Within r²SCAN+rVV10, Mn on Al sites at the coincidence-matched interface of bilayer graphene with NiAl(110) (area per solute 1.04 nm², commensurate at 9:20 surface cells, twist angle of 30°, in-plane strains of 0.8% and -1.2% in the graphene) (remark: not checked against measurements; an idealized interface, with no sites tried inside the graphene) is found to have an energy of the solute at its most stable segregation site minus that on a substitutional site in bulk NiAl of 0.04 eV.